{"formula": "BaPt2Al2", "sg": "P4/nmm", "case": "(100) face, 11.1 Å thick film", "xc": "MS1", "work function [eV]": 3.28}
{"formula": "Ba2PdCuP2", "sg": "P-6m2", "case": "(11-20) surface, 4.2 Å film", "xc": "HSE06", "remark": "doubtful", "work function [eV]": 2.84}
{"formula": "TiNi2CuAl2", "sg": "Amm2", "case": "(010) face, 8.5 Å thick film", "xc": "HISS", "work function [eV]": 4.58}
{"formula": "SrLa5Ag6", "sg": "Cmmm", "case": "(100) face, 8.0 Å thick film", "xc": "SOGGA", "work function [eV]": 2.86}
{"formula": "LaRhNiP2", "sg": "P4/nmm", "case": "(100) face, 12.2 Å thick film", "xc": "PBEsol", "work function [eV]": 3.95}
{"formula": "Ag8Ge", "case": "(100) film, roughly 9 Å in thickness, outermost Ag sites occupied by Zn", "xc": "PBEsol", "remark": "doubtful", "work function [eV]": 4.11}
{"formula": "ZrNbN", "sg": "P4/nmm", "case": "(100) face, 8.2 Å thick film", "xc": "PBEsol", "work function [eV]": 3.29}
{"formula": "NbCo", "sg": "Pnma", "case": "(001) face, 10.0 Å thick film", "xc": "r²SCAN", "work function [eV]": 4.04}
{"formula": "CaPdPtGe2", "sg": "I-4m2", "case": "(100) face, 8.6 Å thick film", "xc": "HSE12s+SOC", "work function [eV]": 3.98}
{"formula": "HfMoSi4", "sg": "P4/mmm", "case": "(110) face, 9.1 Å thick film", "xc": "mBEEF", "work function [eV]": 4.25}
{"formula": "CN", "case": "(010) film, about 11 Å thick, with Si for the outermost C", "xc": "PBEsol+SOC", "work function [eV]": 5.27}
{"formula": "LaNiGa", "sg": "P6_3/mmc", "case": "(11-20) face, 8.5 Å thick film", "xc": "HSEsol", "work function [eV]": 3.63}